| Compound | Space group | Case | Theory | Remark | Surface energy [J/m2] |
|---|---|---|---|---|---|
| Y3Au2Zn3 | Cmcm | (110) surface, 8.1 Å film | r2SCAN+SOC | doubtful: it includes the strain energy of another functional's geometry | 1.36 |
| Ti5In | Amm2 | (010) surface, 7.3 Å film | r²SCAN | - | 1.82 |
| NaO₄I | C2/c, #15 | (001) slab, 11.7 Å film | PBEsol+D3(BJ) | doubtful: it includes the strain energy of another functional's geometry | 0.38 |
| TiNbMo4Ru2 | R-3m | (10-10) surface, 3.8 Å film | HSE12s | doubtful: it includes the strain energy of another functional's geometry | 2.62 |
| BaAu2InSn | P4/nmm | (110) surface, 9.8 Å film | r2SCAN+SOC | doubtful: it includes the strain energy of another functional's geometry | 0.64 |
| YScSn | P4/nmm | (101) surface, 7.7 Å film | GGA-PBEsol | - | 1.46 |
| Ti₈AlSb₂ | C2/m, #12 | (100) slab, 13.3 Å film | r²SCAN | doubtful: it includes the strain energy of another functional's geometry | 1.31 |
| ZrTaSi | P4/nmm, #129 | (100) slab, 5.7 Å film | HSE | doubtful: it includes the strain energy of another functional's geometry | 2.65 |